DFT results

GGA-PBEsol gives a (100)-oriented slab of AgAlZr (≈11-Å-thick layer) a theoretical bandgap energy of 0.0 eV.